DFT results

| formula | system | functional | remark | energy of the crystal that it was cut from relative to the bulk wurtzite (P63mc) phase [meV per cation] |
|---|---|---|---|---|
| a free-standing (110) film of 7 cation layers cut from rock salt (Fm-3m) GaN | bare | LDA on r2SCAN+rVV10 geometries | not checked against measurements | 872.5 |